{"compound": "X1-La₂SiO₅", "system": "(10-1) face", "method": "r²SCAN", "surface energy per unit area [J m-2]": 0.77}
{"compound": "Cd3BeTe4", "space_group": "I-42m", "system": "(110) surface", "method": "r²SCAN", "surface energy per unit area [J m-2]": 0.29}
{"compound": "Ti₄TaOs", "space_group": "C2/m", "system": "(101) face", "method": "r²SCAN", "surface energy per unit area [J m-2]": 2.39}
{"compound": "BaPd₄Ga₆", "space_group": "P-6m2", "system": "(11-20) face", "method": "r²SCAN", "surface energy per unit area [J m-2]": 0.89}
{"compound": "MoMn₂B₄", "space_group": "Immm", "system": "(110) face", "method": "r²SCAN", "surface energy per unit area [J m-2]": 2.15}
{"compound": "BiRu₂O₆", "space_group": "P-31m", "system": "(10-12) face", "method": "r²SCAN", "surface energy per unit area [J m-2]": 0.90}
{"compound": "CsGdBeTe₃", "space_group": "Cmcm", "system": "(110) face", "method": "r²SCAN", "surface energy per unit area [J m-2]": 0.28}
{"compound": "Y₅As₄S", "space_group": "Immm", "system": "(105) face", "method": "r²SCAN", "surface energy per unit area [J m-2]": 0.73}
{"compound": "GdFe₂Ge₂", "space_group": "I4/mmm", "system": "(105) face", "method": "r²SCAN", "surface energy per unit area [J m-2]": 1.45}
{"compound": "chalcopyrite CuGaS₂", "system": "(111) face", "method": "r²SCAN", "remark": "may be polar", "surface energy per unit area [J m-2]": 0.74}
{"compound": "InSb₂Te", "space_group": "P4/mmm", "system": "(110) face", "method": "LDA", "surface energy per unit area [J m-2]": 0.36}
{"compound": "RuBe₄", "space_group": "Cmcm", "system": "(010) face", "method": "r²SCAN", "surface energy per unit area [J m-2]": 2.23}
{"compound": "Fe₂Co₃Ga", "space_group": "P-3m1", "system": "(11-20) face", "method": "r²SCAN", "surface energy per unit area [J m-2]": 2.43}
{"compound": "CuFeO₃", "space_group": "R-3", "system": "(0001) face", "method": "r²SCAN+U", "surface energy per unit area [J m-2]": 1.17}
{"compound": "Ag2HgSiS4", "space_group": "I-42m", "system": "(101) surface", "method": "r²SCAN+rVV10", "surface energy per unit area [J m-2]": 0.46}
{"compound": "BiMoO₄", "space_group": "Cmcm", "system": "(131) face", "method": "r²SCAN", "surface energy per unit area [J m-2]": 0.98}
{"compound": "Ag2ZnGeSe2S2", "space_group": "Pmn21", "system": "(230) surface", "method": "r²SCAN", "remark": "perhaps lowered by a distortion", "surface energy per unit area [J m-2]": 0.26}
{"compound": "Ba₇Al₄Ge₉", "space_group": "Fmm2", "system": "(101) face", "method": "r²SCAN", "surface energy per unit area [J m-2]": 0.62}
{"compound": "MgZnTe₂", "space_group": "P-4m2", "system": "(001) face", "method": "r²SCAN", "surface energy per unit area [J m-2]": 0.37}
{"compound": "CaPdPb", "space_group": "P-62m", "system": "(30-32) face", "method": "r²SCAN", "surface energy per unit area [J m-2]": 0.78}
{"compound": "LaSnBi", "space_group": "Cmcm", "system": "(111) surface", "method": "r²SCAN+rVV10", "surface energy per unit area [J m-2]": 0.93}
{"compound": "SrNi₂As₂", "space_group": "I4/mmm", "system": "(103) face, no spin", "method": "r²SCAN", "surface energy per unit area [J m-2]": 0.61}
{"compound": "V₅GaC₂", "space_group": "Immm", "system": "(121) face", "method": "r²SCAN", "surface energy per unit area [J m-2]": 2.67}
{"compound": "MnPd₄", "space_group": "Cmmm", "system": "(010) face", "method": "r²SCAN", "surface energy per unit area [J m-2]": 1.58}